Calculated properties

r²SCAN gives Cd migration by the vacancy mechanism in TiB2 [P6/mmm] (on Ti's site, paired with a vacancy of Ti) (remark: this method missed its lab check; may not be converged with the cell's size) an extrinsic diffusion activation energy (fixed vacancy concentration) of 5.38 eV.

harmonic transition-state theory on rev-vdW-DF2 gives CH3OH* → CH3* + OH* on Mo(321) precovered with 6.3 I atoms/nm² (A = 1.11 nm²) (remark: this method missed its lab check on clean surfaces' barriers; a structure isn't fully relaxed; the program warned about an electronic state) a log10(kf/s⁻¹) at 200 °C of 1.8, a log10(kf/s⁻¹) at 300 °C of 3.9, a log10(kf/s⁻¹) at 400 °C of 5.5, a log10 of the site-normalized backward rate constant in s⁻¹ at unit coverages, 300 °C of -7.9 and a base-10 logarithm of the reaction probability per incident gas molecule at 300 °C, if not blocked by the layer of -6.8.

DD-PBE0 on HSE06 geometries gives a silicon-on-zirconium substitution next to an oxygen vacancy in monoclinic zirconium(IV) oxide (charge +1, spin 1/2, on the O site with 3 Zr at a mean 2.09 Å, about C1 symmetry, nucleus: Zr with 6 O at 2.04 to 2.35 Å, 3.82 Å from the atom with the most spin) (remark: hardly checked against measurements for such a metal; this charge is never the stable one; much of the isotropic part may be the PAW potential's error; the isotropic part is numerically unsure by about 3 MHz; the orbital term is left out, and may be large; the isotropic part lacks core polarization) an a_iso(⁹¹Zr) of -122 MHz.

HSE06 gives a ruthenium-on-gallium substitution in CuAu-I ordered GaInAs2 (N↑ − N↓ equivalent to 0 μB at q = +1 and 1 μB at q = 0) (remark: such values missed their lab check) an E_rel (q = +1, from the q = 0 geometry) of 0.20 eV, a dimensionless Huang–Rhys coupling constant S for the defect relaxing in charge state +1 from its charge 0 geometry of 16, an effective vibrational energy ħΩ of the charge +1 state along the +1/0 configuration coordinate of 12 meV, an E_rel (q = 0, from the q = +1 geometry) of 0.19 eV, a dimensionless Huang–Rhys coupling constant S for the defect relaxing in charge state 0 from its charge +1 geometry of 15 and an effective vibrational energy ħΩ of the charge 0 state along the +1/0 configuration coordinate of 12 meV.